Computed values

[the study of a defect (r2SCAN, against HSE06's band edges)] ilmenite-type ZnTiO3 in R-3, interstitial Cl: ΔE_f of the defect at midgap under optimal growth conditions for its formation = 6.06 eV, interstitial formation energy at mid-gap (elemental reference) = 4.86 eV
[the study of a defect (r2SCAN, against HSE06's band edges)] Ag2CuAsO4 in P1, Au on Ag's site: ΔE_f of the defect at midgap under optimal growth conditions for its formation = 1.29 eV
[the study of a defect (r2SCAN, against HSE06's band edges)] C3Mg2 in Pnnm, interstitial Se atom: ΔE_f of the defect at midgap under optimal growth conditions for its formation = 5.58 eV, interstitial formation energy at mid-gap (elemental reference) = 2.63 eV
[the study of a defect (r2SCAN, against HSE06's band edges)] Zn2AlO2N in Cmc21, Ti on Al's site: ΔE_f of the defect at midgap under optimal growth conditions for its formation = -0.46 eV
[the study of a defect (r2SCAN, against HSE06's band edges)] IrO6Sc3 in R-3, O interstitial: ΔE_f of the defect at midgap under optimal growth conditions for its formation = 0.65 eV, interstitial formation energy at mid-gap (elemental reference) = -0.78 eV, ΔH_f of the defect at E_F = E_VBM + E_g/2 on its energetically preferred site, in its most favorable growth limit = 0.65 eV
[the study of a defect (r2SCAN, against HSE06's band edges)] beta-FeP4, interstitial Ag atom: ΔE_f of the defect at midgap under optimal growth conditions for its formation = 4.38 eV, interstitial formation energy at mid-gap (elemental reference) = 4.38 eV
[the study of a defect (r2SCAN, against HSE06's band edges)] O6RhSc3 in R-3, Sc vacancy: ΔE_f of the defect at midgap under optimal growth conditions for its formation = 1.68 eV, ΔH_f of the defect at E_F = E_VBM + E_g/2 on its energetically preferred site, in its most favorable growth limit = 1.68 eV
[the study of a defect (r2SCAN, against HSE06's band edges)] B3Si in Imma, substitutional Ni on the B site: ΔE_f of the defect at midgap under optimal growth conditions for its formation = 3.27 eV
[the study of a defect (r2SCAN+rVV10, against HSE06's band edges)] CdBe4Te5 in I-4m2, P on Te's site: ΔE_f of the defect at midgap under optimal growth conditions for its formation = -0.06 eV, ΔH_f of the defect at E_F = E_VBM + E_g/2 on its energetically preferred site, in its most favorable growth limit = -0.06 eV
[the study of a defect (r2SCAN, against HSE06's band edges)] O3YZr in C2, interstitial Cu atom: ΔE_f of the defect at midgap under optimal growth conditions for its formation = 3.00 eV, interstitial formation energy at mid-gap (elemental reference) = 2.73 eV
[the study of a defect (r2SCAN, against HSE06's band edges)] monoclinic CaGa2O4, substitutional Cr on the Ga site: ΔE_f of the defect at midgap under optimal growth conditions for its formation = 0.66 eV
[the study of a defect (r2SCAN+rVV10, against HSE06's band edges)] Ag2CdS3SeSn in Cm, substitutional Fe on the Ag site: ΔE_f of the defect at midgap under optimal growth conditions for its formation = 0.54 eV
[the study of a defect (r2SCAN+rVV10, against HSE06's band edges)] Sb4Se3S3 in Pmc21, As on Se's site: ΔE_f of the defect at midgap under optimal growth conditions for its formation = 0.55 eV
[the study of a defect (r2SCAN+rVV10, against HSE06's band edges)] AsMgPSn in I212121, substitutional Ga on the Sn site: ΔE_f of the defect at midgap under optimal growth conditions for its formation = 0.72 eV
[the study of a defect (r2SCAN, against HSE06's band edges, with one trapped carrier's self-interaction removed)] ZnMoO4 in P-1, interstitial Li: ΔE_f of the defect at midgap under optimal growth conditions for its formation = -0.17 eV, interstitial formation energy at mid-gap (elemental reference) = -2.97 eV
[the study of a defect (r2SCAN, against HSE06's band edges, with one trapped carrier's self-interaction removed)] GeO8Sn3 in Immm, interstitial S atom: ΔE_f of the defect at midgap under optimal growth conditions for its formation = 1.92 eV, interstitial formation energy at mid-gap (elemental reference) = 1.92 eV
[the study of a defect (r2SCAN, against HSE06's band edges)] Be2CdSe3 in Fdd2, interstitial Li atom: ΔE_f of the defect at midgap under optimal growth conditions for its formation = 1.02 eV, interstitial formation energy at mid-gap (elemental reference) = -0.36 eV
[the study of a defect (r2SCAN+rVV10, against HSE06's band edges)] CdHg2SeTe2 in Cmc21, interstitial Cl atom: ΔE_f of the defect at midgap under optimal growth conditions for its formation = 1.06 eV, interstitial formation energy at mid-gap (elemental reference) = -0.45 eV
[the study of a defect (r2SCAN, against HSE06's band edges)] 2H-CSi, interstitial Fe atom: ΔE_f of the defect at midgap under optimal growth conditions for its formation = 5.66 eV, interstitial formation energy at mid-gap (elemental reference) = 5.57 eV
[the study of a defect (r2SCAN, against HSE06's band edges)] Y4C7 in P21/c, interstitial H: ΔE_f of the defect at midgap under optimal growth conditions for its formation = -0.09 eV
[the study of a defect (r2SCAN, against HSE06's band edges)] HgMgP4Si2 in I-4, interstitial Ag atom: ΔE_f of the defect at midgap under optimal growth conditions for its formation = 1.70 eV, interstitial formation energy at mid-gap (elemental reference) = 1.67 eV
[the study of a defect (r2SCAN, against HSE06's band edges)] GeO4Sn in Cmmm, interstitial Cu atom: ΔE_f of the defect at midgap under optimal growth conditions for its formation = 1.36 eV, interstitial formation energy at mid-gap (elemental reference) = 1.36 eV
[the study of a defect (r2SCAN+rVV10, against HSE06's band edges)] FSbSe2Sr in P4/nmm, interstitial Zn atom: ΔE_f of the defect at midgap under optimal growth conditions for its formation = 0.34 eV, interstitial formation energy at mid-gap (elemental reference) = -0.82 eV
[the study of a defect (r2SCAN, against HSE06's band edges)] columbite-type O2Sn, interstitial Cl atom: ΔE_f of the defect at midgap under optimal growth conditions for its formation = 5.32 eV, interstitial formation energy at mid-gap (elemental reference) = 4.12 eV